Calculated properties

formula & case & functional & remark & thermodynamic charge-state transition energy (0/-1) measured from the valence band top of 4H-SiC [eV] & 0/-1 transition level below the CBM of 4H-SiC [eV] & thermodynamic charge-state transition energy (0/-1) measured from the valence band top of amorphous SiO₂ [eV] & CTL (0/-1) depth below the a-SiO₂ CBM [eV] \\
\hline
V_O near the SiO₂/polar-face 4H-SiC interface (model 3) & a-SiO₂, 1.1 Å from interface 1 with the Si-terminated (0001) face of 4H-SiC, 2-Si-bonded site & HSE06 & one site in one model; one charge is only metastable; this method missed its lab check & 3.54 & -0.41 & 6.10 & 1.37 \\